Simulation summary

Ru(0001), with a full layer of H in fcc hollows, surface Ru atom (bonded to 4 H and 9 Ru; 0.1 Å above the adsorbate-free surface's top heavy atom) beside intact adsorbed CF, coverage 0.99 per nm² / PBEsol ΔSCF on r2SCAN+rVV10 geometries (remark: its lab check passed, but had no case like this; at best metastable, as a reacted form is lower; a bond of the surface opens) / core-level Ru 3d5/2 binding energy (from the Fermi level, calibrated to one measured line): 279.87 eV / core-level Ru 3d5/2 binding-energy shift (relative to the substrate's own line): -0.12 eV